First-principles data

A vacancy–Zr defect pair (VO–ZrSi) in low quartz (SiO$_2$) (charge 0, atom: Si with 3 O at 1.65 to 1.66 Å, 1.5 Å from the defect) was studied in DFT-r2SCAN (remark: the vacancy's electrons may be shared out unevenly), where its Bader charge of Si (ground state) equals 1.99 e and its change in the Bader charge of Si (from the perfect crystal) equals -1.24 e.